First-principles data

crystal & space group & case & theory & remark & ⁶⁹Ga isotropic hyperfine coupling [MHz] & dipolar hyperfine coupling T(⁶⁹Ga) (A∥ = A_iso + 2T) [MHz] \\
\hline
wurtzite GaN & P6_3mc, hexagonal & complex formed by an As-on-N substitution and a Mn-on-Ga substitution, charge +2, spin 1, about C3v symmetry, nucleus: Ga with 4 N at 1.93 to 2.03 Å, 3.26 Å from the atom with the most spin, mean of 6 alike & HSE & the isotropic part lacks core polarization & 29.5 & 0.99 \\